Simulation summary

formula, space group, method, bulk modulus [GPa]
ScPdCuGa, F-43m, r2SCAN meta-GGA, 128
Sc2Ni2Sn, Immm, r2SCAN meta-GGA, 114
MnFe3P4, Pm, r2SCAN meta-GGA, 159
PrRh4B4, P42/nmc, r2SCAN meta-GGA, 235